Computed values

| formula | symmetry | case | theory | theoretical band gap [eV] |
|---|---|---|---|---|
| Ta2NbC3 | P-3m1, No. 164 | (10-10)-oriented surface, 8.2 Å film | r²SCAN | 0.0 |
| BaIrIn2 | R3m, No. 160 | - | r²SCAN | 0.0 |
| MnNi2Zn | Fm-3m, No. 225 | (110)-oriented surface, 4.0 Å film | HISS | 0.0 |
| Cu2TlInTe4 | C2, No. 5 | - | CAM-B3LYP | 2.7 |
| Ca3Mg4 | I4/mmm, No. 139 | (101)-oriented surface, 3.7 Å film | GGA-PBEsol | 0.0 |
| Sc2Au4ZnGa | R-3m, No. 166 | (11-20)-oriented surface, 6.9 Å film | HSE | 0.0 |
| Al3BN2P2 | P3m1 | (11-20) surface, 8.2 Å film | HSE | 2.0 |
| Sr2PdIn2 | C2/m | (010) surface, 8.8 Å film | HSEsol | 0.0 |